## wurtzite-phase AlN(0001) layer between two molybdenum (110) contacts held at the same potential, 12-cation-layer monodomain film, abrupt interfaces, body-centered cubic molybdenum strained to match
r2SCAN+rVV10 results
remark: not checked against measurements
zero-field out-of-plane polarisation of the structure at the film centre, referenced to the layered hexagonal structure: 136.3 μC/cm2
electric displacement D at the film center: 137.2 μC/cm2
out-of-plane strain at the film centre with respect to bulk constrained to the same in-plane lattice: 0.1 %
average out-of-plane polar off-centering of cations relative to anions in the bulk: 0.59 Å

## Si40C44H60 model of a-SiC:H at 42 at% H, reaction Si-H + H2O → Si-OH + H2 of one molecule with one Si-H bond, one 1.49 Å bond chosen for a low-energy saddle point, first shell of the attacked Si: H at 1.49 Å and C at 1.85, 1.93 and 1.97 Å, first shell of the leaving H: 1 Si
r2SCAN+rVV10 results
remark: this method missed its lab check on reaction energies; the glass is a bond-switching model
reaction Gibbs energy including by-product desorption to the gas phase at 25 °C and 1 bar of each gas: -1.00 eV
reaction Gibbs energy including by-product desorption to the gas phase at 400 °C and 1 bar of each gas: -0.88 eV
reaction Gibbs energy including by-product desorption to the gas phase at 900 °C and 1 bar of each gas: -0.76 eV

## amorphous SiO2 with 4.1 OH per nm², (cyclopentadienyl)tris(dimethylamido)hafnium adsorbed, 1.45 nm² cell
transition-state theory on HSE06-D3(BJ)//r2SCAN+rVV10 results
remark: not checked against measurements; one patch of a glass that a learned potential made; the slab has a lower form
Arrhenius desorption activation energy of the intact molecule at 250 °C: 1.28 eV
150 °C rate constant for desorption as the intact molecule, as log10(k/s⁻¹): 5.4
250 °C rate constant for desorption as the intact molecule, as log10(k/s⁻¹): 8.3
350 °C rate constant for desorption as the intact molecule, as log10(k/s⁻¹): 10.3
450 °C rate constant for desorption as the intact molecule, as log10(k/s⁻¹): 11.7

## Cu2O(100) with a bridging OH density of 5.6 nm⁻², as a model of the native oxide on Cu, reaction [C4H9O3P]H* + MoCl5 → [C4H9O3P]MoCl4* + HCl at a full inhibitor layer of butylphosphonic acid (bound by BuPO3H2 + OH* → PC4H10O3* + H2O; 5.6 per nm²), less one molecule per cell,, 1.43 nm² supercell, gas pressure 10 Pa
transition-state theory on rev-vdW-DF2//r2SCAN+rVV10 results
remark: not checked against measurements; from a constrained structure, not a true saddle; its electronic state is in doubt; the adsorbed precursor is ionized, so this holds only at about one per cell; the reference layer relaxed to a lower form; the true top may be higher; with estimated vibrations
log10 of the net rate per site in s⁻¹ at 250 °C, ignoring competing reactions: -13.5
log10 of the net rate per site in s⁻¹ at 400 °C, ignoring competing reactions: -10.7
log10 of the net rate per site in s⁻¹ at 550 °C, ignoring competing reactions: -8.9